Computed values

PBEsol run on dhcp Al (P6_3/mmc, hexagonal), neutral vacancy (V_Al) (site 2 of 2), 48-atom cell finished: electronic DOS in a window of about ±0.4 eV centered on the Fermi energy = 0.395 states/eV per atom
SevenNet-0 (machine-learned potential) run on Mg2BrCl3, two-dimensional (2D) nanosheet finished: E_mix (reference: MgCl2 and MgBr2 sheets of the same type) = 10.44 meV atom⁻¹
LAK run on CdZn3HfSrSb4 (Pm, monoclinic) (remark: doubtful: it includes the strain energy of another functional's geometry) finished: formation energy referenced to the P2/m phases of SrHfZn4Sb4 and SrHfCd4Sb4 = -5.852 meV atom⁻¹
LDA run on WMoN2 (Imm2), (100) surface, 8.5 Å film finished: electronic DOS in a window of about ±0.2 eV centered on the Fermi energy = 0.559 states/eV per atom
PBE+D3(BJ) run on NbSe2 (P6_3/mmc, hexagonal), two-dimensional (2D) nanosheet, 3 layers finished: average nearest-neighbor distance = 2.595 Å, vertical distance between the top and bottom atoms = 15.55 Å, mean interlayer d-spacing = 6.083 Å
MS2 run on HfTi3N4 (Cmmm), O substituting for N (next to 1 Hf and 5 Ti), 6.25% O finished: electronic DOS in a window of about ±0.4 eV centered on the Fermi energy = 0.400 states/eV per atom
rigid-ion Morse (force field) run on ZnMgGeSiO6 (R3, rhombohedral) finished: B0 = 199 GPa
r²SCAN run on Si13C3 (Pm, monoclinic), neutral silicon self-interstitial (Si_i), 32-atom cell, Si-rich (remark: doubtful: it includes the strain energy of another functional's geometry) finished: ΔEf = 3.54 eV
PBEsol run on Cu4IBr3 (P-43m, cubic), neutral bromine vacancy (V_Br), 32-atom cell finished: average outward displacement of the defect's nearest neighbors = -0.944 Å, largest displacement of a host atom = 0.947 Å
PBEsol run on TaSi2C3 (P3m1, trigonal), (11-20) facet, 6.3 Å film finished: average nearest-neighbor distance = 1.857 Å, height difference between the highest and lowest nuclei in the film = 4.883 Å, minimum interatomic distance = 1.783 Å
HSE06@PBE run on Zn3Mg3S2Se3Te (Pm, monoclinic) finished: calculated E_gap = 2.01 eV
PBE run on SiO2 (Cc), (010) surface, 13.2 Å film finished: E_surf = 1.74 J/m^2; vs experiment: SiO2 (phase not stated): mean surface energy 0.307 J/m² (silica)
PBE run on In4PAs2Sb (Cmmm, orthorhombic) (remark: doubtful: it includes the strain energy of another functional's geometry) finished: E_form = -0.01 eV per atom
PBE run on Ga2In3PAs4 (R3m, rhombohedral), (11-20) facet, 4.2 Å film finished: electron affinity χ = 3.65 eV
PET-OMAD-S+D3(BJ) (machine-learned potential) run on ZrHfS6, two-dimensional (2D) nanosheet finished: E_form = -1.36 eV per atom
MACE-MPA-0 (machine-learned potential) run on Al3NP2 (C222, orthorhombic), silicon at the nitrogen position (Si_N), 1 in 4 finished: substitution energy E_sub = 3.59 eV